Computed values

HSE06 on r2SCAN+rVV10 geometries gives zinc blende AlN co-doped with 12.5% Sr and 12.5% Ge on the cation sites (fully relaxed Al<sub>36</sub>Sr<sub>6</sub>Ge<sub>6</sub>N<sub>48</sub> supercell, one special quasi-random structure) (remark: not checked against measurements) a valence band offset relative to the wurtzite phase (anion-aligned) of -0.29 eV and a conduction band edge position relative to the wurtzite conduction band edge, aligned at the anions of 0.09 eV.